First-principles data

two-atom system of uncharged Mg and Ge in free space, lowest electronic state found, relative to the separated-atom limit by scalar-relativistic r2SCAN (remark: not checked against measurements) -> interaction energy (1.1 Å apart) 41.62 eV, interaction energy (1.2 Å apart) 28.62 eV, interaction energy (1.3 Å apart) 20.11 eV, interaction energy (1.4 Å apart) 14.27 eV, interaction energy (1.5 Å apart) 10.03 eV, interaction energy (1.6 Å apart) 6.746 eV
two-atom system of uncharged C and P in free space, lowest electronic state found, relative to the separated-atom limit by scalar-relativistic CCSD(T) (remark: not checked against measurements) -> interaction energy (0.3 Å apart) 972.0 eV, interaction energy (0.35 Å apart) 674.1 eV, interaction energy (0.4 Å apart) 478.1 eV, interaction energy (0.45 Å apart) 347.1 eV, interaction energy (0.5 Å apart) 258.0 eV, interaction energy (0.6 Å apart) 152.5 eV
an isolated pair of neutral Mg and Br atoms, lowest electronic state found, relative to the separate atoms by scalar-relativistic CCSD(T) (remark: not checked against measurements) -> interaction energy (0.5 Å apart) 869.0 eV, interaction energy (0.7 Å apart) 295.9 eV, interaction energy (0.8 Å apart) 179.0 eV, interaction energy (0.9 Å apart) 114.0 eV, interaction energy (1 Å apart) 76.00 eV, interaction energy (1.1 Å apart) 52.23 eV
two-atom system of uncharged Cr and Cu in free space, lowest electronic state found, relative to the separated-atom limit by scalar-relativistic r2SCAN (remark: not checked against measurements) -> interaction energy (0.25 Å apart) 7558.7 eV, interaction energy (0.3 Å apart) 4876.5 eV, interaction energy (0.35 Å apart) 3323.7 eV, interaction energy (0.4 Å apart) 2364.0 eV, interaction energy (0.45 Å apart) 1646.1 eV, interaction energy (0.5 Å apart) 1150.3 eV
two-atom system of uncharged C and Ba in free space, lowest electronic state found, relative to the separated-atom limit by scalar-relativistic LDA (remark: not checked against measurements) -> interaction energy (1 Å apart) 59.68 eV, interaction energy (1.1 Å apart) 35.90 eV, interaction energy (1.2 Å apart) 20.84 eV, interaction energy (1.3 Å apart) 11.48 eV, interaction energy (1.4 Å apart) 5.654 eV, interaction energy (1.5 Å apart) 1.992 eV
two-atom system of uncharged Zn and Hg in free space, lowest electronic state found, relative to the separated-atom limit by scalar-relativistic CCSD(T) (remark: not checked against measurements) -> interaction energy (1.4 Å apart) 34.96 eV, interaction energy (1.5 Å apart) 22.88 eV, interaction energy (1.6 Å apart) 15.05 eV, interaction energy (1.8 Å apart) 6.601 eV, interaction energy (2 Å apart) 2.945 eV, interaction energy (2.2 Å apart) 1.338 eV
two-atom system of uncharged Kr and W in free space, lowest electronic state found, relative to the separated-atom limit by scalar-relativistic PBE0 (remark: not checked against measurements; lacks spin-orbit coupling, which matters here) -> interaction energy (3 Å apart) 0.141 eV, interaction energy (3.25 Å apart) 0.059 eV
two-atom system of uncharged H and Hg in free space, lowest electronic state found, relative to the separated-atom limit by scalar-relativistic Hartree-Fock (remark: not checked against measurements) -> interaction energy (0.7 Å apart) 45.60 eV, interaction energy (0.8 Å apart) 27.32 eV, interaction energy (0.9 Å apart) 16.57 eV, interaction energy (1 Å apart) 9.999 eV, interaction energy (1.1 Å apart) 5.897 eV, interaction energy (1.2 Å apart) 3.322 eV
an isolated pair of neutral He and Ag atoms, lowest electronic state found, relative to the separate atoms by scalar-relativistic LDA (remark: not checked against measurements) -> interaction energy (1.3 Å apart) 4.042 eV, interaction energy (1.4 Å apart) 2.575 eV, interaction energy (1.5 Å apart) 1.669 eV, interaction energy (1.6 Å apart) 1.103 eV, interaction energy (1.8 Å apart) 0.510 eV, interaction energy (2 Å apart) 0.247 eV
two-atom system of uncharged Sc and Rh in free space, lowest electronic state found, relative to the separated-atom limit by scalar-relativistic ωB97M-V (remark: not checked against measurements) -> interaction energy (1.2 Å apart) 35.50 eV, interaction energy (1.3 Å apart) 19.25 eV, interaction energy (1.4 Å apart) 9.189 eV, interaction energy (1.5 Å apart) 3.117 eV, interaction energy (1.6 Å apart) -0.430 eV, interaction energy (1.8 Å apart) -3.413 eV
two-atom system of uncharged Li and Ne in free space, lowest electronic state found, relative to the separated-atom limit by scalar-relativistic LDA (remark: not checked against measurements) -> interaction energy (0.6 Å apart) 69.62 eV, interaction energy (0.7 Å apart) 42.65 eV, interaction energy (0.8 Å apart) 25.53 eV, interaction energy (0.9 Å apart) 15.14 eV, interaction energy (1 Å apart) 8.923 eV, interaction energy (1.1 Å apart) 5.237 eV
two-atom system of uncharged Ca and Lu in free space, lowest electronic state found, relative to the separated-atom limit by scalar-relativistic MP2 (remark: not checked against measurements) -> interaction energy (1 Å apart) 135.6 eV, interaction energy (1.1 Å apart) 88.32 eV, interaction energy (1.2 Å apart) 59.40 eV, interaction energy (1.3 Å apart) 40.76 eV, interaction energy (1.4 Å apart) 28.11 eV, interaction energy (1.5 Å apart) 19.67 eV
two-atom system of uncharged Na and Sc in free space, lowest electronic state found, relative to the separated-atom limit by scalar-relativistic LDA (remark: not checked against measurements) -> interaction energy (0.4 Å apart) 1049.3 eV, interaction energy (0.45 Å apart) 759.4 eV, interaction energy (0.5 Å apart) 552.3 eV, interaction energy (0.6 Å apart) 309.5 eV, interaction energy (0.7 Å apart) 187.7 eV, interaction energy (0.8 Å apart) 122.4 eV
two-atom system of uncharged Be and Hf in free space, lowest electronic state found, relative to the separated-atom limit by scalar-relativistic PBE0 (remark: not checked against measurements) -> interaction energy (0.45 Å apart) 633.5 eV, interaction energy (0.5 Å apart) 461.8 eV, interaction energy (0.6 Å apart) 260.7 eV
two-atom system of uncharged Y and Pt in free space, lowest electronic state found, relative to the separated-atom limit by scalar-relativistic PBE0 (remark: not checked against measurements) -> interaction energy (0.8 Å apart) 650.1 eV, interaction energy (0.9 Å apart) 390.7 eV, interaction energy (1 Å apart) 237.1 eV
two-atom system of uncharged Li and Ni in free space, lowest electronic state found, relative to the separated-atom limit by scalar-relativistic PBE0 (remark: not checked against measurements) -> interaction energy (0.07 Å apart) 10358.6 eV, interaction energy (0.1 Å apart) 6077.9 eV, interaction energy (0.125 Å apart) 4253.6 eV, interaction energy (0.15 Å apart) 3117.0 eV, interaction energy (0.2 Å apart) 1802.8 eV, interaction energy (0.25 Å apart) 1107.2 eV